Formula & Symmetry & Theory & Result \\
\hline
Ni2(SO4)3 & C2/c & r²SCAN+U & number of 3d electrons per nickel atom in filled states 8.1; mean energy of the filled nickel 3d states measured from the Fermi level -2.77 eV; number of 3p electrons per sulfur atom in filled states 1.2; mean energy of the filled sulfur 3p states measured from the Fermi level -6.33 eV; number of 2p electrons per oxygen atom in filled states 4.8; mean energy of the filled oxygen 2p states measured from the Fermi level -3.26 eV \\
trigonal PbS$_{2}$Tl$_{2}$ & P$\bar{3}$m1 & r²SCAN+rVV10 & number of 6s electrons per thallium atom in filled states 1.7; mean energy of the filled thallium 6s states measured from the Fermi level -5.50 eV; number of 6p electrons per thallium atom in filled states 1.1; number of 6s electrons per lead atom in filled states 1.9; mean energy of the filled lead 6s states measured from the Fermi level -7.63 eV; number of 6p electrons per lead atom in filled states 1.5 \\
orthorhombic Cu$_{3}$GeLa$_{4}$ & Pmm2 & r²SCAN & number of 5d electrons per lanthanum atom in filled states 2.3; mean energy of the filled lanthanum 5d states measured from the Fermi level -1.63 eV; number of 4f electrons per lanthanum atom in filled states 0.1; mean energy of the filled lanthanum 4f states measured from the Fermi level -1.33 eV; number of 3d electrons per copper atom in filled states 9.7; mean energy of the filled copper 3d states measured from the Fermi level -3.20 eV \\
tetragonal Cu$_{2}$InLaSi & P4/nmm & r²SCAN & number of 5d electrons per lanthanum atom in filled states 2.3; mean energy of the filled lanthanum 5d states measured from the Fermi level -2.33 eV; number of 4f electrons per lanthanum atom in filled states 0.2; mean energy of the filled lanthanum 4f states measured from the Fermi level -1.83 eV; number of 3d electrons per copper atom in filled states 9.7; mean energy of the filled copper 3d states measured from the Fermi level -3.27 eV \\
monoclinic Au$_{2}$Ba$_{8}$PdRh & P2/m & r²SCAN & number of 5d electrons per gold atom in filled states 9.8; mean energy of the filled gold 5d states measured from the Fermi level -4.85 eV \\
Sr2HgNpO6 & C2/m & r²SCAN & number of 5d electrons per mercury atom in filled states 9.9; occupied Hg 5d band center relative to the valence band maximum -5.66 eV; number of 6d electrons per neptunium atom in filled states 1.7; occupied Np 6d band center relative to the valence band maximum -3.67 eV; number of 5f electrons per neptunium atom in filled states 3.6; occupied Np 5f band center relative to the valence band maximum -1.70 eV \\
CeU4O10 & R-3m & r²SCAN+U & number of 5f electrons per uranium atom in filled states 2.7; mean energy of the filled uranium 5f states measured from the Fermi level -1.58 eV; number of 2p electrons per oxygen atom in filled states 4.7; mean energy of the filled oxygen 2p states measured from the Fermi level -4.29 eV \\
trigonal AgAu$_{6}$La$_{2}$ & P$\bar{3}$m1 & r²SCAN & number of 5d electrons per gold atom in filled states 9.7; mean energy of the filled gold 5d states measured from the Fermi level -4.50 eV \\